crystal & case & theory & remark & result \\
\hline
α-cristobalite SiO$_{2}$(101) slab bearing 4.9 single silanols (≡Si-OH) per square nanometer of surface & band of the rock of CH3 bonded to C (mixed with the O-C stretch of CH2 bonded to C and O; C-C stretch of CH3 bonded to C; the 2nd highest in wavenumber of 3 such; one mode per cell) at the reacting site after the step O-H* + Hf(OEt)4 → O-Hf(OEt)3* + EtOH, A$_{cell}$ = 1.6 nm² & DFT-PBEsol & not checked against measurements; the product may have lower forms; rough, from few k-points & infrared intensity per cell, sum of the two in-plane polarizations 290 km/mol \\
clean Si(001)-2×1 & band of the rock of AsH2 bonded to Si (one mode per cell) at the reacting site after the step AsH3(g) → AsH2* + H* (at the two atoms of one dimer (bare Si and bare Si)), 2.4 nm² cell & DFT-PBEsol & not checked against measurements; the product may have lower forms & IR intensity per cell with the field normal to the surface 2.8 km/mol \\